Simulation summary

At the r²SCAN level, Co interstitial migration in Ga1 In1 O4 Zn1 (P2/m, No. 10) (with its cations ordered, path: the lowest for long-range travel along one line, charge +2) (remark: not checked against measurements) shows an E_mig of 0.27 eV. According to transition-state theory on optB88-vdW//r2SCAN+rVV10, the reaction Ru(dmbd)(CO)3 → Ru(dmbd)(CO)2* + CO (Ru(dmbd)(CO)3 = tricarbonyl(2,3-dimethylbutadiene)ruthenium) on (3 NH2 + 1 NH3) per 4 top Al atoms on AlN(0001) (surface cell area 1.00 nm², p = 10 Pa) (remark: r2SCAN+rVV10 missed its lab check on sticking probabilities; a lower path may exist; the polar slab has an unscreened field; the saddle may be that of another motion) has a log10 of the site-normalized net reaction rate in s⁻¹ at 150 °C, with competing channels neglected of -12.0, a log10 of the site-normalized net reaction rate in s⁻¹ at 250 °C, with competing channels neglected of -9.7, a log10 of the site-normalized net reaction rate in s⁻¹ at 350 °C, with competing channels neglected of -8.1 and a log10 of the site-normalized net reaction rate in s⁻¹ at 450 °C, with competing channels neglected of -6.9.